Simulation summary

## RuCoGa2 [Fm-3m], (110) surface, 10.3 Å slab
r2SCAN results
computed band gap Eg: 0.00 eV

## FeAlO4 [I41md]
r2SCAN results
remark: not the ground state
computed band gap Eg: 0.00 eV

## Sr3SiS [Imma]
HSE06 results
computed band gap Eg: 1.01 eV

## Zr2NbVN4 [P1]
HSE06 results
computed band gap Eg: 0.00 eV

## Ag4TeO5 [I4/m]
HSE06 results
computed band gap Eg: 0.87 eV

## Ta2NbWRu2 [Cmmm], (100) surface, 6.7 Å slab
HSE06 results
computed band gap Eg: 0.00 eV

## Ti2RhC [R-3m]
SCAN+rVV10 results
computed band gap Eg: 0.00 eV

## AgZn2Ga [P4/mmm]
HISS results
computed band gap Eg: 0.00 eV

## Ag3Cu2 [I4/mmm], (110) surface, 5.9 Å slab
r2SCAN results
computed band gap Eg: 0.00 eV

## TiAu2 [I4/mmm], (101) surface, 12.7 Å slab
HSE06 results
computed band gap Eg: 0.00 eV

## Ta2Ru3 [I4/mmm], (110) surface, 4.5 Å film
PBEsol results
computed band gap Eg: 0.00 eV

## CaZnO2 [Pnma]
HSE06 results
computed band gap Eg: 3.77 eV

## MgAgLa4HgSn [Pmmm]
HISS results
computed band gap Eg: 0.00 eV

## BaCrS2 [P4/nmm], (001) surface, 9.0 Å slab
TASK results
computed band gap Eg: 0.00 eV

## Nb3W3Al2 [R32]
r2SCAN results
computed band gap Eg: 0.00 eV

## AgHg2GaSe2S2 [Fmm2]
PBEsol results
remark: doubtful: the gap is so narrow that the bands may be crossed or inverted
computed band gap Eg: 0.02 eV

## Cr3CN [Cmcm]
PBEsol results
computed band gap Eg: 0.00 eV

## ordered Na2.5Li0.5As [C2/m]
PBEsol results
computed band gap Eg: 0.00 eV

## Zr3NbPd2 [P4/mmm], (101) surface, 12.7 Å film
HSE06 results
computed band gap Eg: 0.00 eV

## GaAl3N3As [Pm]
PBEsol results
computed band gap Eg: 0.00 eV

## SrWGaO5 [C2/c], (110) surface, 10.3 Å slab
HSE06 results
computed band gap Eg: 0.00 eV

## alpha-cristobalite silica, (101) surface, 4.1 Å slab
HISS results
computed band gap Eg: 8.41 eV
experimental value: bulk SiO2 (phase not stated): band gap = 9.0 eV (indirect)

## ordered ScAs0.5Sb0.5 [P4/mmm], (110) surface, 16.9 Å slab
optB86b-vdW results
computed band gap Eg: 0.00 eV

## Y4Bi2AsTe [P2/m]
r2SCAN results
computed band gap Eg: 0.00 eV